DFT results

1. vacancy-ordered double perovskite cesium hexachlorostannate, neutral vacant Cs site (VCs), pure-element reservoirs, 36-atom supercell: DFT (PBE) defect formation energy 5.57 eV